Ga4As2BiP (space group I-4), -0.8% biaxial strain in the (110) plane; hybrid DFT (HSE06); calculated smallest direct gap: 0.741 eV
ZrRuCuZn (space group Pmmm, no. 47); r2SCAN+rVV10; density of states within about 0.2 eV of the Fermi energy: 0.640 states/eV per atom; ⟨vF⟩: 3.939 10⁵ m/s
GeSi5 (space group Imm2, no. 44), +3% uniaxial strain along [001], other dimensions held; DFT (PBEsol); strain energy: 8.403 meV/atom; axial stress under uniaxial loading (tensile positive): 4.369 GPa
IrRhCdAl (space group F-43m, no. 216); DFT (r2SCAN); cell volume per atom: 14.9 Å^3/atom
Xe (space group P63/mmc), at 1.5 GPa; HSE06+D3; cell volume per atom: 51.5 Å^3/atom
CsK2ScP2O8 (space group P-3m1, no. 164), -2.4% uniaxial strain along [11-20]; hybrid DFT (HSE06); calculated smallest direct gap: 6.447 eV; strain energy: 3.471 meV/atom; axial stress under uniaxial loading (tensile positive): -3.072 GPa
In4N2PSb (space group P3m1, no. 156), -1% biaxial strain in the (0001) plane; GAM (remark: without LO-TO splitting); highest Γ-point phonon frequency: 467 cm-1
BaInGa3 (space group I-4m2, no. 119), +1% biaxial strain in the (001) plane; DFT (r2SCAN); lowest zone-center optical phonon frequency (negative if imaginary): 51.08 cm-1